First-principles data

fluorinated monoclinic HfO2(001), with 7.6 bridging F per nm², then modified (added HF: 0.9 per nm²), recoil ejection of HfF3 from the surface, E_kick = 11.89 eV away from the surface along its normal, on HfF3 as a whole incl. bridging ligands, single run, 4 Hf-O and 2 F-Hf anchoring bonds, Hf 1.74 Å below the topmost atom, 1.06 nm² cell, 0 K, fragment tracked as kicked atoms with attached ligands, dissociated ones removed | r²SCAN molecular dynamics (remark: may be off, as the trajectory didn't conserve energy well) | rise of the departing fragment at 17.8 fs 0.54 Å | rise of the departing fragment at 35.8 fs 1.02 Å | rise of the departing fragment at 56.8 fs 1.51 Å | rise of the departing fragment at 82.3 fs 2.02 Å | rise of the departing fragment at 113.8 fs 2.50 Å | rise of the departing fragment at 157.3 fs 3.01 Å